Simulation summary

Crystal	Symmetry	Case	Functional	Remark	Ionization energy [eV]	experiment
CuMgP$_{2}$Y	P3m1, no. 156	(11$\bar{2}$0) slab, 12.0 Å film	PBEsol	-	3.84	-
ilmenite-type ZnSiO3	R-3	(11-20) surface, 4.8 Å film	LDA	-	7.20	-
Cl$_{3}$FK$_{2}$V	Immm, no. 71	(010) slab, 4.9 Å film	LDA+U	not the ground state	3.94	-
Ag$_{2}$Se$_{3}$Sn	Cmc2$_{1}$, no. 36	(010) slab, 7.3 Å film	HSE06	-	5.99	-
ReSeTe	-	neutral Se vacancy (site 1 of 2) in a sheet, 36-atom cell	r²SCAN	-	4.80	-
SbSe2	C2/m	sheet, 4 layers	HSE12s	-	5.18	-
AgK$_{2}$Se$_{4}$V	Fddd, no. 70	(100) slab, 4.4 Å film	PBEsol	-	3.87	-
InSbSe$_{3}$	P3m1, no. 156	2D sheet, 2 layers	r²SCAN+D3(BJ)-ATM	doubtful	4.95	-
Cd$_{2}$S$_{2}$Te$_{3}$Zn$_{3}$	R3m, no. 160	(11$\bar{2}$0) slab, 8.4 Å film	PBEsol	-	5.43	-
Pb$_{4}$SSe$_{4}$Sn	R3m, no. 160	(11$\bar{2}$0) slab, 4.3 Å film	TASK	-	4.71	-
Cs$_{4}$HITe	I4mm, no. 107	(100) slab, 14.1 Å film	HSEsol	-	3.10	-
K$_{3}$Sb$_{2}$	C2/c, no. 15	(110) slab, 6.4 Å film	vdW-DF-cx	-	1.10	-
Pt3TeSe5	R3	sheet, 1 layer	HSE06+D3(BJ)	doubtful	6.05	-
BiBrSe	-	Bi$_\text{Br}^{×}$ center in a sheet, 36-atom cell	r²SCAN	doubtful	5.89	-
AlIn$_{2}$Sb$_{3}$	Imm2, no. 44	(010) slab, 13.5 Å film	r²SCAN	-	4.81	-
La2ScTiO6	P21/c	(010) surface, 11.3 Å film	r²SCAN	-	2.83	-
F$_{5}$K$_{2}$NaOTi	I4mm, no. 107	(100) slab, 8.8 Å film	HSE12s	-	8.38	-
BiISe	P2$_{1}$/m, no. 11	2D sheet, 3 layers	r²SCAN+D3(BJ)	-	6.23	BiISe (Pnma): ionisation energy 6.3 eV (approximate, BiOI contamination on sample surface)
Si$_{5}$Sn$_{2}$	C2/m, no. 12	(001) slab, 9.2 Å film, hydrogen-capped	r²SCAN+rVV10	-	4.69	-
AgLaSeTe	R$\bar{3}$m, no. 166	(11$\bar{2}$0) slab, 9.5 Å film	r²SCAN	-	4.81	-
BrF$_{2}$HgRb	P2$_{1}$/m, no. 11	(110) slab, 7.8 Å film	LDA	-	6.63	-
BiSb$_{3}$SeTe$_{5}$	Cm, no. 8	2D sheet, 1 layer	LDA	doubtful	5.08	-
beta-GeN$_{2}$Sr$_{2}$	-	(110) slab, 4.8 Å film	PBEsol	-	2.84	-
BaO$_{4}$S	Pnma, no. 62	(100) slab, 13.3 Å film	optB88-vdW	-	4.95	-
ClNdTe	-	thin film exposing the (001) face, about 8 Å thick	PBEsol+SOC	-	5.48	-
Ca$_{2}$S$_{4}$Si	Fddd, no. 70	(010) slab, 11.9 Å film	PBEsol+D3(BJ)-ATM	-	5.97	-
Bi$_{2}$SSb$_{4}$Te$_{8}$	Cm, no. 8	2D sheet, 2 layers	HSE06+D3	doubtful	5.18	-
BaSb$_{2}$Zn$_{2}$	Pnma, no. 62	(010) slab, 9.0 Å film	PBEsol	-	3.80	-
At	Cmce	sheet, 2 layers	HSE06+D3	-	6.09	-
Hg$_{5}$S$_{2}$Se$_{2}$Te	I$\bar{4}$m2, no. 119	(100) slab, 8.7 Å film	vdW-DF3-opt2	-	5.33	-
Sc$_{2}$Se$_{3}$	R$\bar{3}$m, no. 166	2D sheet, 1 layer	LDA	-	6.44	-
O$_{4}$SbV	P2$_{1}$/c, no. 14	(001) slab, 7.7 Å film	HSE06	not the ground state	5.84	-